crystal, space group, system, method, remark, result
PbSb2Te4, R-3m, -, r2SCAN's bands fitted to HSE06's (with spin-orbit coupling), -, "band gap of the bands used, in HSE06 with spin-orbit coupling 0.15 eV"
orthorhombic Ga3PSe3, Pmn21, -, r2SCAN+rVV10, -, bulk modulus 49 GPa
Y3ThP4, Cmmm, -, "Eliashberg theory (on r2SCAN's linear response, with PBEsol's spin-orbit correction)", -, "Sommerfeld coefficient γ in r2SCAN, with any correction for spin-orbit coupling 4.78 mJ/(mol K²); superconducting temperature by anisotropic Eliashberg theory in r2SCAN, with any correction for spin-orbit coupling 0.0 K; electron-phonon coupling λ 0.18; superconducting temperature by isotropic Eliashberg theory 0.0 K; product of λ and the phonons' mean square energy in r2SCAN, with any correction for spin-orbit coupling 128 meV²; logarithmic mean energy of the phonons that couple in r2SCAN, with any correction for spin-orbit coupling 22.6 meV"
tetragonal Ca-Mg compound CaMg8, I4/mmm, -, anisotropic Eliashberg theory in r2SCAN, -, "superconducting temperature by anisotropic Eliashberg theory in r2SCAN, with any correction for spin-orbit coupling 0.0 K"
monoclinic Dy6IrSe5 (dysprosium iridium selenide), C2/m, -, DFT-r2SCAN, -, volume 24.5 Å³/atom
rhombohedral Sr-Pt-Ga compound Sr2PtGa, R3m, (0001) surface plane, r2SCAN+rVV10, -, surface energy 0.32 J/m2
monoclinic Pd2InTe (palladium indium telluride), P21/c, -, DFT-r2SCAN, -, shear modulus 26 GPa; Young's modulus 71 GPa
Mn2TiO4, P4322, "temperature: 300, mass of: Ti, mass: 200.0", "Boltzmann equation in r2SCAN+U, with Ti's mass set to 200", -, "mean width of the phonons, as a share of their frequency, at 300 K by the Boltzmann equation in r2SCAN+U, with one element's mass changed 2.97 %; share of the lattice thermal conductivity that is tunnelling between modes at 300 K by the Boltzmann equation in r2SCAN+U, with one element's mass changed 9.02 %; share of the heat-carrying phonons' scattering that is by four-phonon collisions at 300 K by the Boltzmann equation in r2SCAN+U, with one element's mass changed 7.3 %; free path beyond which half of the heat is carried at 300 K by the Boltzmann equation in r2SCAN+U, with one element's mass changed 111.5 nm"
ErMn2B6, Immm, -, DFT-r2SCAN, -, bulk modulus 211 GPa
BaNiO3, P63cm, -, HSEsol, -, net magnetic moment 0.00 μB/atom
rhombohedral AlSbO3, R3m, -, DFT-HSE06, -, calculated least direct gap 4.36 eV; calculated band gap with spin-orbit coupling 4.32 eV; density 5.74 g/cm³; energy above competing phases 156 meV/atom
tetragonal LaRuSi3 (lanthanum ruthenium silicide), I4mm, -, DFT-r2SCAN, -, formation energy -0.73 eV/atom
Pt3Pb2Te2, Pmmn, -, DFT-r2SCAN, -, net magnetic moment 0.00 μB/atom
orthorhombic Sc2SeS2, Immm, -, DFT-HSE06, -, calculated band gap 2.14 eV
monoclinic Ca3ZnSi2 (calcium zinc silicide), P21/m, -, DFT-r2SCAN, -, transmittance of daylight through a film 10 nm thick 23 %; plasmonic quality −ε1/ε2 at 633 nm 0.00; reflectance at 633 nm 49 %; contrast of the reflectance between polarisations at 633 nm 6 points; mean ε2 of the transitions between bands from 800 to 2500 nm 11.6; mean absorption of a small sphere in water from 700 to 1350 nm 3.17 μm² per μm³
tetragonal Y2MnO8As, I-4m2, -, DFT-r2SCAN, without scattering by spins, lattice thermal conductivity along a at 300 K by the Boltzmann equation in r2SCAN 8.90 W/(m K); lattice thermal conductivity along b at 300 K by the Boltzmann equation in r2SCAN 8.90 W/(m K); lattice thermal conductivity along c at 300 K by the Boltzmann equation in r2SCAN 13.59 W/(m K); mean lattice thermal conductivity with one isotope of each element at 300 K by the Boltzmann equation in r2SCAN 10.47 W/(m K); lattice thermal conductivity in its best direction at 300 K by the Boltzmann equation in r2SCAN 13.59 W/(m K)